DFT results

Task: estimate the HSE06 hybrid DFT result for S substituting for O in RuO2 (P42/mnm) (1 in 16).
Answer: electronic DOS in a window of about ±0.4 eV centered on the Fermi energy 0.253 states/eV per atom

Q: What does r2SCAN meta-GGA give for a neutral Si vacancy (site 6 of 7) in GeSi15 (R3) (32-atom cell)?
A: The electronic DOS in a window of about ±0.4 eV centered on the Fermi energy is 0.166 states/eV per atom.

Task: estimate the r2SCAN meta-GGA result for a neutral copper-site vacancy (V_Cu) (site 1 of 2) in TiCu6Al6 (C2/m) (simulation box of 26 atoms).
Answer: electronic DOS in a window of about ±0.4 eV centered on the Fermi energy 0.332 states/eV per atom

Q: What does r2SCAN meta-GGA give for Mn substituting for Ti in Ti2CAs (R-3m) (1 in 14)?
A: The electronic DOS in a window of about ±0.4 eV centered on the Fermi energy is 0.549 states/eV per atom.

Q: What does HSE06 hybrid DFT give for a molybdenum-on-scandium substitution (Mo_Sc) in Sc2AsS (R-3m) (site fraction 1/14)?
A: The electronic DOS in a window of about ±0.4 eV centered on the Fermi energy is 0.266 states/eV per atom.

Q: What does r²SCAN+SOC give for a neutral aluminum-site vacancy (V_Al) (site 4 of 5) in Ca2AgAl7 (P4mm) (simulation box of 40 atoms)?
A: The electronic DOS in a window of about ±0.4 eV centered on the Fermi energy is 0.277 states/eV per atom.

Task: estimate the r2SCAN meta-GGA result for a lead-on-indium substitution (Pb_In) in Ta4InC3 (P6_3/mmc) (16.7% Pb doping).
Answer: electronic DOS in a window of about ±0.4 eV centered on the Fermi energy 0.291 states/eV per atom

Q: What does optB88-vdW give for a tungsten-on-molybdenum substitution (W_Mo) in V2Mo2Al3 (R-3m) (site fraction 1/8)?
A: The electronic DOS in a window of about ±0.4 eV centered on the Fermi energy is 0.629 states/eV per atom.

Task: estimate the HSE06 hybrid DFT result for Y substituting for Ta in TaSi2 (P3212) (1 in 9).
Answer: electronic DOS in a window of about ±0.4 eV centered on the Fermi energy 0.216 states/eV per atom

Q: What does HSEsol give for a neutral gallium self-interstitial (Ga_i) in Y3TiGa12 (P4/mmm) (simulation box of 32 atoms)?
A: The electronic DOS in a window of about ±0.4 eV centered on the Fermi energy is 0.336 states/eV per atom.

Task: estimate the r²SCAN+D3(BJ)-ATM result for an arsenic-on-carbon substitution (As_C) (site 1 of 4) in SnSi5C4Ge2 (Pmm2) (site fraction 1/16).
Answer: electronic DOS in a window of about ±0.4 eV centered on the Fermi energy 0.104 states/eV per atom

Q: What does HSE06 hybrid DFT give for Hf2WAlGa2 (C2/m)?
A: The electronic DOS in a window of about ±0.4 eV centered on the Fermi energy is 0.417 states/eV per atom, the Voigt–Reuss–Hill shear modulus is 97.86 GPa, the Young's modulus E in the Hill approximation is 243.0 GPa, the maximum phonon frequency at Γ (simulation cell) is 418.8 cm^-1, the excess enthalpy over a mechanical mixture of R-3m Hf2WAl3 and R-3m Hf2WGa3 is -8.156 meV atom⁻¹ and the polycrystalline Poisson's ratio ν (Hill average) is 0.241.

Q: What does DFT-LDA give for a hafnium-on-zirconium substitution (Hf_Zr) in ZrNbV4 (F-43m) (site fraction 1/4)?
A: The electronic DOS in a window of about ±0.4 eV centered on the Fermi energy is 1.571 states/eV per atom.

Task: estimate the r²SCAN+rVV10 result for a palladium-on-nickel substitution (Pd_Ni) in CaYNi4Si4 (Cmmm) (site fraction 1/12).
Answer: electronic DOS in a window of about ±0.4 eV centered on the Fermi energy 0.588 states/eV per atom

Task: estimate the r²SCAN+D3(BJ)-ATM result for a carbon-on-nitrogen substitution (C_N) (next to 3 Ti and 3 Zr) in ZrTi2VN4 (R-3m) (site fraction 1/16).
Answer: electronic DOS in a window of about ±0.4 eV centered on the Fermi energy 0.425 states/eV per atom

Task: estimate the DFT (PBEsol) result for HfZrMoRh (F-43m).
Answer: electronic DOS in a window of about ±0.4 eV centered on the Fermi energy 0.814 states/eV per atom